According to r²SCAN, Ga6AgSc in Cmmm, no. 65 has a spectral reflectance R(λ) at 450 nm of 73 %, a spectral reflectance R(λ) at 550 nm of 76 %, a spectral reflectance R(λ) at 633 nm of 77 % and a spectral reflectance R(λ) at 650 nm of 77 %.

According to r²SCAN, ZnMg2CaF8 in Cmmm, no. 65 has a computed direct band gap of 6.60 eV.

According to r2SCAN+rVV10, DyCsTe4 in P4/nbm, no. 125 (remark: 4f levels left out) has a computed band gap of 0.34 eV.

According to r²SCAN, Cu3Y5 in P4/mmm, no. 123 has a computed band gap of 0.00 eV.

According to r²SCAN, AlYSi in Cmcm, no. 63 has a mean imaginary dielectric constant ε₂ due to interband transitions at wavelengths of 800 to 2500 nm of 24.

According to r2SCAN+rVV10 shifted to the HSE06 gap, KYZnCl6 in P-31c has a refractive index n (λ → ∞) of 1.70, a high-frequency dielectric constant of 2.87, a 589 nm refractive index of 1.72, a Δn(λ → ∞) of 0.025, a birefringence at 589 nm of 0.028 and an Abbe number Vd of 42.

According to r2SCAN+rVV10, AgPbBiBr6 in P-31c has a Bi quadrupolar coupling magnitude of 18.2 MHz, a highest ν_NQR(Bi) of 3.04 MHz, a principal EFG component Vzz at the Br site of -21.3 ×10²¹ V/m², an EFG asymmetry (Br) of 0.97, a Br quadrupolar coupling magnitude of 159 MHz and a highest ν_NQR(Br) of 91.1 MHz.

At the r2SCAN shifted to the HSE06 gap level, BiSr2LiS4 in Imma, no. 74 shows a refractive index n (λ → ∞) of 2.51, a high-frequency dielectric constant of 6.32, a 589 nm refractive index of 2.72, a Δn(λ → ∞) of 0.098, a birefringence at 589 nm of 0.140 and an optical absorption edge at 1 μm⁻¹ (direct transitions only) of 2.78 eV.

According to r²SCAN, Zn2AsCl in I-42d, no. 122 has a mean atoms-in-molecules (AIM) basin volume for Zn of 16.6 Å^3, a mean atoms-in-molecules (AIM) basin volume for As of 30.8 Å^3 and a mean atoms-in-molecules (AIM) basin volume for Cl of 29.1 Å^3.

At the r²SCAN level, AuCu6Ge2 in Immm, no. 71 shows a mean atoms-in-molecules (AIM) basin volume for Cu of 11.8 Å^3, a mean atoms-in-molecules (AIM) basin volume for Au of 18.6 Å^3 and a mean atoms-in-molecules (AIM) basin volume for Ge of 15.4 Å^3.

At the r2SCAN+rVV10 level, Ca2SrBaSe4 in P2/m, no. 10 shows a C46 of 10.8 GPa.

According to r²SCAN, the 193Ir Mössbauer parameters of AlIr5 in Cmmm, no. 65 has an average isomer shift relative to Ir metal of 0.06 mm/s.

At the r²SCAN level, In6SrBa in P-6m2, no. 187 shows a distance between nearest indium atoms of 3.12 angstrom, a shortest Sr–In bond length of 3.50 angstrom and a shortest Ba–In bond length of 3.54 angstrom.

At the r²SCAN level, NaN4H12B in Cc, no. 9 shows a shear modulus of 5.5 GPa, an E of 14.4 GPa, a Poisson's ratio ν of 0.32, a D_calc of 1.13 g cm⁻³, a bulk modulus of 13.2 GPa and an elastic anisotropy index Aᵁ of 0.92.

According to r²SCAN, GaNi3Mg2 in P63/mmc, no. 194 has a shear modulus of 65.8 GPa, an E of 168 GPa, a Poisson's ratio ν of 0.28, a D_calc of 6.04 g cm⁻³, a bulk modulus of 126 GPa and an elastic anisotropy index Aᵁ of 0.16.

At the r²SCAN level, Zn3Au3Ag2 in Immm, no. 71 shows a D(EF) of 0.27 per eV per atom.